First-principles data

Within r²SCAN+SOC, Sr4PbS5 in I4/mmm (remark: doubtful: it includes the strain energy of another functional's geometry) is found to have a formation energy of -2.11 eV per atom.
Within SG4, InRhCuHf in F-43m is found to have a formation energy of -0.46 eV per atom.
Within SevenNet-l3i5 (machine-learned potential), Au4V3Nb5 in P1 (remark: doubtful: it relaxed to a cell whose proportions differ from the given one's by over 8%) is found to have a formation energy of -0.11 eV per atom.
Within r²SCAN, CuSn in Cmcm is found to have a formation energy of 0.10 eV per atom.
Within mBEEF, Al4Ga2N5P in P3m1 is found to have a formation energy of -1.00 eV per atom.
Ga4NP2Sb in P3m1 was studied in vdW-DF2 (remark: doubtful: it includes the strain energy of another functional's geometry), where its formation energy equals -0.03 eV per atom.
CdAg2GeTe4 in I-4 was studied in BLYP (remark: doubtful: it includes the strain energy of another functional's geometry), where its formation energy equals -0.21 eV per atom.
Within r²SCAN, CdPb4S5 in R-3m is found to have a formation energy of -0.69 eV per atom.
Within BEEF-vdW, ordered Mg0.5Zn0.5La2 in P4/mmm is found to have a formation energy of -0.14 eV per atom.
Within PBEsol, NaGaSnS4 in I-4 is found to have a formation energy of -0.71 eV per atom.
Within SCAN+rVV10, Hf3Sn in Pm-3n is found to have a formation energy of -0.31 eV per atom.
Ga3RhY3Si2 in P-62m was studied in optB88-vdW, where its formation energy equals -0.80 eV per atom.
Within HSE06, Ga3Au2Ca in P6/mmm is found to have a formation energy of -0.43 eV per atom.
vacancy-ordered double perovskite rubidium hexabromotellurate in Fm-3m was studied in r²SCAN, where its formation energy equals -1.32 eV per atom.
Ag6TeSe6 in R-3m was studied in SevenNet-l3i5 (machine-learned potential), where its formation energy equals -0.04 eV per atom.
AlZn2AgSe4 in I-42m was studied in vdW-DF3-opt2, where its formation energy equals -0.67 eV per atom.